{"formula": "Si dangling bond back-bonded to three Si atoms near the HfSiO₄/Si(001) interface", "case": "0.6 Å into the Si from interface 1, the upper (001) face of Si against HfSiO4, total charge 0, reaction: Si• + H2S → Si-SH + H", "xc": "HSE06", "remark": "one path at one site in one model; a route with other bond changes is lower; the released atom ends up bonded, not free; an end point may not be fully relaxed; more than one step, with one saddle converged; not checked against measurements", "transition-state energy relative to the isolated neutral dangling bond and gas-phase H₂S [eV]": 1.31}